Computed values

Compound & Symmetry & System & Method & Remark & Result \\
\hline
CdO & No. 186 & holes in the valence band & HSE06+SOC & - & maximum PF/τ at 300 K 12 ×10¹⁰ W/(m K² s); maximum PF/τ at 900 K 52 ×10¹⁰ W/(m K² s) \\
ordered Bi₂Te₁.₅Se₁.₅ & No. 160 & electrons in the conduction band & HSE06+SOC & - & maximum PF/τ at 600 K with a Seebeck coefficient of at least 100 μV/K in magnitude 4.7 ×10¹⁰ W/(m K² s); maximum PF/τ at 900 K with a Seebeck coefficient of at least 100 μV/K in magnitude 11 ×10¹⁰ W/(m K² s) \\
C6H18O8P2Zn & C2/c & holes & r²SCAN+SOC & - & maximum PF/τ at 300 K 31 ×10¹⁰ W/(m K² s); maximum PF/τ at 900 K 32 ×10¹⁰ W/(m K² s) \\
Y4Si2O7S3 & I41/amd & holes & HSE & - & maximum PF/τ at 300 K 3.5 ×10¹⁰ W/(m K² s); maximum PF/τ at 600 K 6.4 ×10¹⁰ W/(m K² s); maximum PF/τ at 900 K 7.6 ×10¹⁰ W/(m K² s) \\
TlScS₂ & No. 194 & holes in the valence band & HSE06+SOC & - & maximum PF/τ at 900 K 16 ×10¹⁰ W/(m K² s) \\
C2H2BrN3Zn & P21/c & holes & r²SCAN+SOC & The holes are so heavy that they may hop rather than move in bands, which the calculation assumes & maximum PF/τ at 300 K 5.0 ×10¹⁰ W/(m K² s); maximum PF/τ at 600 K 4.3 ×10¹⁰ W/(m K² s); maximum PF/τ at 900 K 3.8 ×10¹⁰ W/(m K² s) \\
LaAgSnTe₃ & No. 11 & holes in the valence band & r²SCAN+SOC & The undoped crystal's own electrons and holes change the coefficient by 10 μV/K or more up to 10¹⁸ per cm³ at 900 K, and the second set's often at heavier doping and lower temperature too. Those values hang on the gap, and on giving electrons and holes the same relaxation time. r2SCAN usually makes a gap too narrow. HSE06 gives these bands a gap of 1.11 eV & maximum PF/τ at 900 K 15 ×10¹⁰ W/(m K² s) \\
LaSc(BO₃)₂ & No. 148 & electrons in the conduction band & HSE06+SOC & - & maximum PF/τ at 300 K 15 ×10¹⁰ W/(m K² s); maximum PF/τ at 600 K 28 ×10¹⁰ W/(m K² s); maximum PF/τ at 900 K 33 ×10¹⁰ W/(m K² s) \\